First-principles data

compound	space group	system	functional	result	measured
As2InK3	Ibam	(110) surface	r2SCAN+rVV10	surface energy γ 0.40 J m⁻²	-
gamma-CuI	-	-	DFT (r2SCAN)	ΔHf -0.19 eV/atom	formation enthalpy = -67.8 kJ/mol (298.15 K)
InMg2Pt	P63/mmc	(20-23) surface	DFT (r2SCAN)	surface energy γ 1.00 J m⁻²	-
garnet-type Ge3In2O12Sr3	-	-	r2SCAN+rVV10	average volume per atom 13.3 Å^3/atom	-
Be2CaF6H6N2	P-3	-	r2SCAN+rVV10	incompressibility 30 GPa	-
Ca9H18O17Te	R3m	-	r2SCAN+rVV10	magnetic moment per atom 0.00 Bohr magnetons per atom	-
MoNRe	P63mc	-	DFT (r2SCAN)	magnetic moment per atom 0.00 Bohr magnetons per atom	-
B6LiTa2	P6/mmm	-	DFT (r2SCAN)	incompressibility 259 GPa	-
As12TcW5	P-1	-	DFT (r2SCAN)	magnetic moment per atom 0.00 Bohr magnetons per atom	-
GaLaN4Sc2	I-42m	-	DFT (r2SCAN)	magnetic moment per atom 0.00 Bohr magnetons per atom	-
Cu2O4Zn	I41/amd	-	r2SCAN+U	incompressibility 99 GPa	-
B3GaMo3	Cmcm	-	DFT (r2SCAN)	incompressibility 270 GPa	-
OTa	Pm-3m	(310) surface	DFT (r2SCAN)	surface energy γ 2.10 J m⁻²	-
NdMg2Ni	Cmcm	-	DFT (r2SCAN)	volumetric mass density 4.84 g/cm^3; energy relative to competing phases 0 meV atom⁻¹; electronic density of states at the Fermi level N(EF) 0.60 per eV per atom	-
Al9Cu3Ga2O18	P-1	-	r2SCAN, without spin-orbit coupling, over all directions	me* 0.49 m₀	-
Na4TiO4	Cmcm	(221) surface	DFT (r2SCAN)	surface energy γ 0.63 J m⁻²	-
O6Sn2Ti	P42/mnm	-	DFT (r2SCAN)	ΔHf -2.32 eV/atom	-
gadolinium gallium garnet (Ga5Gd3O12)	-	neutral O vacancy defect, O-rich	DFT (r2SCAN)	ΔEf 5.02 eV	-
RbCdAs	P63/mmc	-	hybrid DFT (HSE06)	calculated bandgap energy 0.49 eV	-
Al3Ge4Ru8Si3	P4mm	-	DFT (r2SCAN)	ΔHf -0.56 eV/atom	-
InNi12Zr3	P-4m2	C interstitial	DFT (r2SCAN)	binding energy for single-C insertion -0.83 eV; V(host + one C atom) − V(host) 7.1 Å^3	-
NSTa3W	P4mm	-	RPA on RPBE's orbitals, for r2SCAN+rVV10's lowest face	γ_RPA 0.87 J m⁻²	-
Ge2K2O7Zr	C2/c	(001) surface	r2SCAN+rVV10	ionisation energy 5.14 eV	-
CuHf3O	Cmcm	-	DFT (r2SCAN)	volumetric mass density 12.97 g/cm^3; energy relative to competing phases 31 meV atom⁻¹; cohesive energy 6.37 eV/atom; electronic density of states at the Fermi level N(EF) 0.77 per eV per atom	-